| Formula | Symmetry | Theory | Volume-normalized absorption cross section of a small nanosphere in water (400–700 nm) [μm²/μm³] | Volume-normalized absorption cross section of a small nanosphere in water (700–1350 nm) [μm²/μm³] |
|---|---|---|---|---|
| cubic Fe2 Nb1 Sc1 | Fm-3m | r2SCAN | 11 | 3.9 |
| rhombohedral Ge3 Pt1 Te4 Y8 | R-3m | r²SCAN+rVV10 | 13 | 6.8 |
| MgRh4Ir3 | C2/m | r2SCAN | 8.5 | 1.8 |
| Ca2Rh2In3Sn | Cm | r2SCAN | 22 | 6.3 |
| orthorhombic Ag2 Au8 Si1 | Imm2 | r2SCAN | 24 | 2.6 |
| hexagonal Au6 Ca1 Zn4 | P-6m2 | r2SCAN | 23 | 2.2 |
| tetragonal Bi1 Sc3 Te2 | I4/mmm | r²SCAN+rVV10 | 14 | 14 |
| orthorhombic Ca5 Sn1 | Cmmm | r2SCAN | 31 | 6.9 |
| orthorhombic Ba1 Rh2 Sn3 | Cmcm | r2SCAN | 18 | 6.4 |
| tetragonal Hf1 La3 Pd12 | P4/mmm | r2SCAN | 8.6 | 4.4 |
| cubic Co1 Ni1 Sc1 Ti1 | F-43m | r2SCAN | 14 | 6.2 |
| rhombohedral Bi3 Pd2 | R-3c | r²SCAN+rVV10 | 16 | 2.5 |
| tetragonal Rh2 Y1 Zr1 | P4/mmm | r2SCAN | 18 | 7.1 |
| tetragonal Ir4 Nb4 Ru5 | I4/m | r2SCAN | 7.4 | 2.7 |
| monoclinic Al4 Au2 Sr3 | C2/m | r2SCAN | 37 | 5.4 |
| Y5Ga2Si2 | Cmce | r2SCAN | 19 | 7.3 |
| orthorhombic Ca1 Zn5 | Cmcm | r2SCAN | 12 | 5.2 |
| monoclinic Sc5 Se6 Y1 | C2/m | r2SCAN | 42 | 9.2 |
| tetragonal Ga1 Hf1 Rh4 Zn2 | P4/mmm | r2SCAN | 12 | 5.0 |
| orthorhombic Ca2 In1 Rh2 | Immm | r2SCAN | 18 | 6.4 |
| tetragonal Ge4 Ir1 Pt3 Sc2 | P-4m2 | r2SCAN | 15 | 5.3 |
| orthorhombic Ba3 Pd2 Zn9 | Immm | r2SCAN | 25 | 5.0 |
| orthorhombic Ga1 Ge3 Sr4 | Pmm2 | r2SCAN | 12 | 5.9 |
| monoclinic Ca2 Pt2 Sr3 | C2/m | r2SCAN | 41 | 6.3 |
| orthorhombic Mg1 Rh6 Sc5 | Immm | r2SCAN | 23 | 4.8 |
| orthorhombic Pd3 Sb1 | Pmmn | r2SCAN | 21 | 6.0 |
| Ca4Au3Sn | Pmm2 | r2SCAN | 30 | 7.6 |
| cubic Ag1 Ga4 Mg1 | F-43m | r2SCAN | 6.8 | 1.1 |
| orthorhombic Ge5 Ni3 Sr2 | Ibam | r2SCAN | 20 | 6.3 |
| rhombohedral Ca2 Ir3 Np1 | R-3m | r2SCAN | 11 | 4.3 |
| monoclinic Hf2 P1 Zn1 | P21/m | r2SCAN | 13 | 5.9 |
| tetragonal Nb2 Rh9 Zn1 | P4/mmm | r2SCAN | 7.5 | 2.8 |